Simulation summary

- AcBiOTe2 (R-3m): HSE06 hybrid DFT calculated band gap 1.47 eV
- trigonal SbB2O4F (P31, No. 144): r2SCAN meta-GGA electronic permittivity by r2SCAN 3.48